Computed values

Compound; Space group; Theory; Result
C8H16CoO12; P-1, triclinic; r2SCAN+U+rVV10; "hole eff. mass (a direction) 0.99 m₀; hole effective mass perpendicular to the ac plane 7.8 m₀"
CeClN; P4/nmm, tetragonal; r2SCAN meta-GGA; "effective mass of holes in the a–b plane 1.4 m₀; effective mass of holes in the c direction 32 m₀"
S12Si3Tb4; P21/c, monoclinic; r2SCAN meta-GGA; "b-axis hole effective mass 1.7 m₀; hole eff. mass (a direction) 3.8 m₀; out-of-plane hole effective mass (⊥ ab) 24 m₀"
KPuTe4; P4/nbm, tetragonal; r2SCAN+rVV10; effective mass of holes in the a–b plane 2.8 m₀
AgCuO8S2; R-3, rhombohedral; r2SCAN meta-GGA; "effective mass of holes in the a–b plane 4.7 m₀; effective mass of holes in the c direction 3.6 m₀"
Na2C3O2; C2/c; r2SCAN meta-GGA; "hole effective mass at 3° from the normal to the bc plane 16 m₀; hole effective mass m_h* at 3° from [001] 21 m₀; b-axis hole effective mass 24 m₀"
Sr3YFeO6; R-3c; r2SCAN+U; "effective mass of holes in the a–b plane 41 m₀; effective mass of holes in the c direction 14 m₀"
ClO2SrTl; P21/m, monoclinic; r2SCAN meta-GGA; "b-axis hole effective mass 2.4 m₀; hole effective mass m_h* at 2° from [001] 5.0 m₀"
Fe2O8Sr3; R-3m, rhombohedral; r2SCAN+U; "effective mass of holes in the a–b plane 18 m₀; effective mass of holes in the c direction 1.2 m₀"
Bi(HSeO3)(SeO3); Cc; r2SCAN+rVV10; "b-axis hole effective mass 2.1 m₀; hole eff. mass (a direction) 3.1 m₀; effective mass of holes in the c direction 34 m₀"
C10H10N4S; P-1, triclinic; r2SCAN+rVV10; "effective mass of holes in a direction inclined at 7° to [01−1] 1.4 m₀; effective mass of holes in a direction inclined at 12° to [111] 6.7 m₀; effective mass of holes in a direction inclined at 12° to [1−10] 10 m₀"
La2MgSnO6; P21/c; r2SCAN meta-GGA; "b-axis hole effective mass 1.5 m₀; hole effective mass at 27° from the normal to the bc plane 1.8 m₀; effective mass of holes in a direction inclined at 8° to [10−1] 2.7 m₀"
InMgMnO4; P4122, tetragonal; r2SCAN+U; effective mass of holes in the c direction 4.0 m₀
O8Sn3Zn2; C2/m, monoclinic; r2SCAN meta-GGA; "effective hole mass along a direction tilted 33° from the normal to the a–b plane 1.2 m₀; b-axis hole effective mass 5.6 m₀"
YMnGaO5; Pbam; r2SCAN+U; "effective mass of holes in the c direction 1.3 m₀; b-axis hole effective mass 4.8 m₀; hole eff. mass (a direction) 10 m₀"
ordered Rb0.5Na0.5SnAs; P3m1, trigonal; r2SCAN+rVV10; "effective mass of holes in the a–b plane 1.8 m₀; effective mass of holes in the c direction 0.14 m₀"
CH2ClHgN5; P21/c, monoclinic; r2SCAN+rVV10; "b-axis hole effective mass 3.9 m₀; hole effective mass m_h* at 4° from [001] 6.0 m₀; hole effective mass at 4° from the normal to the bc plane 43 m₀"
Tl3MgNi2F9; P-3m1; r2SCAN+U; "effective mass of holes in the a–b plane 1.9 m₀; effective mass of holes in the c direction 1.9 m₀"
AuLi2NpO6; C2/m, monoclinic; r2SCAN meta-GGA; "b-axis hole effective mass 1.3 m₀; hole effective mass m_h* at 14° from [001] 1.6 m₀; hole effective mass at 14° from the normal to the bc plane 3.1 m₀"
BiGeMnO5; C2/c, monoclinic; r2SCAN+U; "b-axis hole effective mass 5.2 m₀; effective hole mass along a direction tilted 17° from the normal to the a–b plane 6.8 m₀; hole effective mass m_h* at 17° from [100] 14 m₀"
AgCl6Cs2Rb3; C2/m, monoclinic; r2SCAN+rVV10; effective mass of holes in a direction inclined at 2° to [101] 13 m₀
CaB5O8(OH)·H2O; P21/c, monoclinic; r2SCAN+rVV10; "hole effective mass m_h* at 17° from [001] 4.5 m₀; b-axis hole effective mass 6.6 m₀; hole effective mass at 17° from the normal to the bc plane 13 m₀"
C24H18Cu2I2N4O3; C2, monoclinic; r2SCAN+rVV10; b-axis hole effective mass 0.52 m₀
MgMn4O22Si8; P-1, triclinic; r2SCAN+U; hole effective mass m_h* at 9° from [001] 50 m₀
ClCs4P; R-3m, rhombohedral; r2SCAN+rVV10; effective mass of holes in the a–b plane 2.0 m₀
Cl6NaPuTl; P-31c, trigonal; r2SCAN+rVV10; "effective mass of holes in the a–b plane 2.9 m₀; effective mass of holes in the c direction 2.5 m₀"
F11NaTiZr2; C2/m, monoclinic; r2SCAN+U; "b-axis hole effective mass 6.6 m₀; hole effective mass m_h* at 2° from [100] 16 m₀"
NiCoCm2O6; R-3, rhombohedral; r2SCAN+U; "effective mass of holes in the a–b plane 0.82 m₀; effective mass of holes in the c direction 0.99 m₀"
Cr2K2O6Sn; C2/m, monoclinic; r2SCAN+U; "hole effective mass m_h* at 3° from [100] 7.0 m₀; b-axis hole effective mass 19 m₀; effective hole mass along a direction tilted 3° from the normal to the a–b plane 27 m₀"
B2Ba2PbS6; C2/m, monoclinic; r2SCAN+rVV10; "b-axis hole effective mass 0.38 m₀; hole effective mass m_h* at 4° from [001] 0.63 m₀; hole effective mass at 4° from the normal to the bc plane 2.4 m₀"
Ag4BaS3; Cmcm, orthorhombic; r2SCAN meta-GGA; "hole eff. mass (a direction) 0.18 m₀; effective mass of holes in the c direction 1.1 m₀; b-axis hole effective mass 2.3 m₀"
Br4HgPbTl2; C2/m, monoclinic; r2SCAN+rVV10; "b-axis hole effective mass 0.32 m₀; hole effective mass m_h* at 10° from [100] 0.55 m₀; effective hole mass along a direction tilted 10° from the normal to the a–b plane 1.9 m₀"